Calculated properties

compound	space group	functional	net magnetic moment [μB/atom]
HfFeSb	P63mc	hybrid DFT (HSE06)	0.60